Calculated properties

crystal  method  remark  result
Ge(111)/YGe interface  r²SCAN with HSE06 band edges  -  Schottky barrier Φ_n 0.47 eV; Schottky barrier Φ_p 0.18 eV
diamond(110)/ScAs interface  r²SCAN with HSE06 band edges  this method failed its lab check  Schottky barrier Φ_n 4.15 eV; Schottky barrier Φ_p 1.15 eV
InGaAs2(001)/LaSn3 interface  r²SCAN with HSE06 band edges  this method failed its lab check  Schottky barrier Φ_n -0.45 eV; Schottky barrier Φ_p 0.97 eV
CdS(0001)/CaSi interface  r²SCAN with HSE06 band edges  this method failed a lab check: a barrier's change between two contacts on one III–V crystal; this method failed a lab check: a barrier's change between two nitrides or other such compounds on Si or Ge  Schottky barrier Φ_n -0.20 eV; Schottky barrier Φ_p 2.37 eV
cubic Ir(111)/trigonal Se(10-10) interface  r²SCAN+rVV10 with HSE06 band edges  this method failed a lab check: a barrier's change between two metals on one substrate  Schottky barrier Φ_n 1.14 eV; Schottky barrier Φ_p 0.43 eV
hexagonal Zr5Si3(10-10)/hexagonal Si3N4(10-10) interface  r²SCAN+rVV10 with HSE06 band edges  this method failed a lab check: a barrier's change between two metals on one substrate  Schottky barrier Φ_n 3.10 eV; Schottky barrier Φ_p 2.70 eV
film of Pb(111) on GaPO4(01−12)  r²SCAN+rVV10 with HSE06 band edges  -  Schottky barrier Φ_n 2.42 eV
cubic ScS(100)/chalcopyrite CaGeN2(110) interface  r²SCAN+rVV10 with HSE06 band edges  this method failed a lab check: a barrier's change between two metals on one substrate  Schottky barrier Φ_n 1.29 eV; Schottky barrier Φ_p 2.72 eV
β-Ga2O3(100)/Be5Au interface  r²SCAN with HSE06 band edges  this method failed its lab check  Schottky barrier Φ_n -0.14 eV; Schottky barrier Φ_p 4.33 eV
Cmcm NbB(010) on P-3m1 Mg3Nb6O11(01-12)  r²SCAN+rVV10 with HSE06 band edges  this method failed a lab check: a barrier's change between two metals on one substrate  Schottky barrier Φ_n 0.43 eV; Schottky barrier Φ_p 0.75 eV
cubic LaTe(100)/hexagonal Si3N4(11-20) interface  r²SCAN+rVV10 with HSE06 band edges  this method failed a lab check: a barrier's change between two metals on one substrate  Schottky barrier Φ_n 2.44 eV; Schottky barrier Φ_p 3.35 eV
orthorhombic IrSi(101)/rhombohedral LaAlO3(11-20) interface  r²SCAN+rVV10 with HSE06 band edges  this method failed a lab check: a barrier's change between two metals on one substrate  Schottky barrier Φ_n 1.14 eV; Schottky barrier Φ_p 4.10 eV